Calculated properties

compound	space group	case	functional	remark	result	experiment
CdSrF4	P4/mmm	-	vdW-DF	-	electron effective mass 0.53 m_e	-
Zn4CdHgS6	Pm	-	DFT-PBEsol	-	volume 21 Å³/atom	-
VSiC2	R3m	-	PET-OMat-S (machine-learned potential)	-	bulk modulus 196 GPa	-
WSiC2	P63mc	neutral Si-on-C antisite defect (Si_{C}) (3-fold site), vs. pure elements, 32 atoms/cell	DFT-PBEsol	doubtful: it includes the strain energy of another functional's geometry	formation energy 2.4 eV	-
TiZrN	Pmn21	(1 0 0) surface, film thickness 7.9 Å	RPBE	-	density of states within about 0.2 eV of the Fermi level 0.845 states/eV per atom	-
AlSc4In2N7	Imm2	-	DFT-PBE	-	formation energy -1.1 eV/atom	-
zirconium disulphide (ZrS2)	Pnma	-	SevenNet-l3i5 (machine-learned potential)	-	volume 18 Å³/atom	-
rutile vanadium(IV) oxide	-	(1 0 0) surface, film thickness 9.1 Å	DFT-r2SCAN	doubtful	density of states within about 0.2 eV of the Fermi level 0.683 states/eV per atom	-
GaAlAs2	Cm	(010) surface, 8.0 Å film	DFT-r2SCAN	-	ionization potential 5.6 eV	-
PdTiSi2	Pmc21	(0 1 0) surface, film thickness 9.5 Å	DFT-PBEsol	-	surface energy 1.5 J/m2	-
Mo2WSi6	C222	(0 0 1) surface, film thickness 13.2 Å	WC	-	work function 4.5 eV	-
Cd3S2Se	P3m1	neutral vacancy on the Se sublattice (V_{Se}) (site 1 of 2), vs. pure elements, 36 atoms/cell	DFT-PBE	-	formation energy 2.6 eV	-
TiO2-II	Pbcn	Cl substituting for O, 1 in 16	DFT-PBEsol	-	substitution energy 3.7 eV	-
As	Cmce	Ge substituting for As, 1 in 24	DFT-r2SCAN	doubtful: it includes the strain energy of another functional's geometry	substitution energy 0.7 eV	-
ordered ScAl1.5Ga0.5	R-3m	-	PET-OMAD-S (machine-learned potential)	-	formation energy -0.5 eV/atom	-
ordered Zr0.5Ti0.5Si2	F222	(1 1 0) surface, film thickness 6.4 Å	DFT-PBE	-	mean distance to the nearest neighbour 2.507 Å; distance between the film's outermost nuclei 5.717 Å; shortest distance between two atoms 2.431 Å	-
ordered SnS1.5Se0.5	Pmc21	2D form, 2L	PBE+D3(BJ)	-	mean distance to the nearest neighbour 2.604 Å; height between the outermost atoms 9.056 Å; mean spacing of the layers 5.944 Å	-
TiGa3O6	R3	-	DFT-PBEsol	-	formation energy -2.1 eV/atom	-
Ti4Co7Ge6	Im-3m	-	DFT-PBE	-	density of states within about 0.4 eV of the Fermi level 0.611 states/eV per atom	-
MoTe4Br	P-1	2D form, layer number N = 1	rVV10	-	electron effective mass 0.39 m_e	-
SrBaC4N4S4	C2	-	DFT-PBEsol	-	bulk modulus 22 GPa	-
Ni2Pd	C2/c	(0 0 1) surface, film thickness 10.5 Å	DFT-PBEsol	-	magnetic moment 0.6 μB/atom	-
ordered Ta0.25Nb0.75N	Imm2	(1 0 0) surface, film thickness 7.3 Å	DFT-r2SCAN	doubtful: it includes the strain energy of another functional's geometry	surface energy 3.3 J/m2	-
CSi7	P-4m2	neutral vacancy on the Si sublattice (V_{Si}) (site 2 of 4), 32-site supercell	GFN1-xTB (tight binding)	-	density of states within about 0.4 eV of the Fermi level 0.276 states/eV per atom	-
galena (PbS)	Fm-3m	(001) surface, 17.7 Å film	revPBE	-	electron affinity 3.2 eV	PbS (Fm-3m): electron affinity = 4.6 eV (300 K)
InZnNiLu	F-43m	-	DFT-PBEsol	-	lattice constant a 6.462 Å	-
Sr4Nb2TiPbO12	P4/mmm	-	MACE-MPA-0 (machine-learned potential)	-	highest zone-centre vibration of the computed cell 706.2 cm⁻¹	-
1T-titanium(IV) telluride	P-3m1	2D form, 2L	PBE+D3(BJ)	-	mean distance to the nearest neighbour 2.752 Å; height between the outermost atoms 9.976 Å; mean spacing of the layers 6.465 Å	-
hcp yttrium	P63/mmc	(10-10) surface, film thickness 9.3 Å	r²SCAN+rVV10	-	density of states within about 0.2 eV of the Fermi level 1.791 states/eV per atom	-
VTiO4	Cmmm	-	DFT-PBE	-	formation energy -2.7 eV/atom	-
Mg3ZnO4	R-3m	(11-20) surface, 7.6 Å film	DFT-PBE	-	calculated band gap 1.3 eV	-
NbTaCN	R3m	(11-20) surface, film thickness 4.7 Å	DFT-PBE	-	density of states within about 0.2 eV of the Fermi level 0.593 states/eV per atom	-